First-principles data

## wurtzite magnesium telluride [P6₃mc], S interstitial defect
r2SCAN+rVV10 results
binding energy of one added S atom: -0.53 eV
volume that one added S atom takes up: 13.1 Å³
change of the cell's net moment with one S atom added: 0.00 μB

## V₂Nb₂C₃ [C2/m], S interstitial defect
r2SCAN results
binding energy of one added S atom: -1.22 eV
volume that one added S atom takes up: 14.5 Å³
change of the cell's net moment with one S atom added: 0.00 μB